RPBE//r²SCAN+rVV10 gives the removal of one surface atom as H2O(g) on WZ-ZnO(101̄0) (clean surface + 1.5 H_ads per nm²) (simulation cell with a 1.34 nm² cross-section parallel to the surface) (remark: not checked against measurements; an upper bound) a removal energy (at the easiest site found, with any ligands taken from the surface) of 0.37 eV.
HISS gives O interstitial in an amorphous In-Zn mixed oxide (In:Zn = 1:5 by moles of metal) (at a site where it rests at charge 0 as a peroxide ion, with O bonded to Zn at 1.96 Å, Zn at 2.01 Å, Zn at 2.17 Å, and O bonded to Zn at 2.05 Å, In at 2.20 Å, Fermi level at the conduction band minimum, against ½O2) (remark: a learned potential made the glass; not checked against measurements, and a related check on crystals missed; one site in one model) a formation energy (charge 0) of 1.04 eV and a formation energy (charge -2) of -0.87 eV.
RPBE-D3//r²SCAN+rVV10 predicts that NO adsorbed on 4H-SiC(0001) with monolayer H termination of the top Si atoms (coverage 1.02 per nm², reacted: NOH (with H from the surface, on Si)) (remark: not checked against measurements; other products may be lower) has a reactive adsorption energy from the gas (negative if exothermic) of -1.02 eV.
HSE06 gives H_i point defect near the interface of a-Al₂O₃ on a-InGaZn₄O₇ (amorphous InGaZn₄O₇ layer, 4.4 Å away from interface 2, bonded to 1 oxygen when the charge is +1, and to 1 indium and 1 zinc when it is -1) (remark: one site in one model; its depth differs with its charge) a net spin moment (charge state -1) of 0.00 μB, a length of the H atom's shortest bond, to Zn (charge state -1) of 1.732 Å and an intrinsic atomic orbital (IAO) charge of the H atom (charge state -1) of -0.36 e.
LC-ωPBE-D3(BJ)/SMD//B3LYP-D4 gives the aqueous cleavage of the Ge-O bond of Ge(OH)2F-OGe(OH)3 (a cluster model of GeO2) by HF with H3O⁺ (3 further explicit waters, etchant at 1 mol/L, its parts already together, associative path) (remark: this method missed its lab check; no saddle was found, so a constrained structure stands in for it) a Gibbs energy of the third transition state relative to the separated reactants (Ge-O breaks, 25 °C) of 28.8 kJ/mol.
ωB97M-V//ωB97X-D3(BJ) predicts that the gas-phase dissociation BCl2(NSi2H6)⁺ → BCl2⁺ + NSi2H6 (remark: not checked against measurements) has a dissociation energy at 0 K of 3.37 eV.
r2SCAN gives an In atom (bonded to 6 O; 3.72 Å from the defect) at an O vacancy (charge +2; the missing O was bonded to 3 In and 1 Zn; nearest metals In at 2.3 Å, In at 2.4 Å, In at 2.4 Å, Zn at 2.7 Å and Ga at 3.6 Å) in amorphous In-Ga-Zn oxide (In:Ga:Zn = 4:1:1) (remark: such values missed their lab check, which had only other elements; a learned potential made the glass; includes a lasting rearrangement of the glass) a quadrupole coupling C_Q of ¹¹⁵In of 217 MHz and a field-gradient asymmetry η of 0.41.
TASK on r²SCAN geometries predicts that Hf-doped InGaZnO₄ (R3m, 25% of Ga sites substituted, 3.1×10²¹ cm⁻³) (crystal with separate Ga and Zn layers, neutral dopants in a periodic supercell, undoped r2SCAN lattice parameters, without SOC) (remark: the same calculation in HSE06 missed its lab check) has a rise of the absorption edge (undoped host with as many electrons in rigid bands) of 1.906 eV, an optical effective mass (undoped host with as many electrons in rigid bands) of 0.655 m_e and a unscreened plasma energy (undoped host with as many electrons in rigid bands) of 2.54 eV.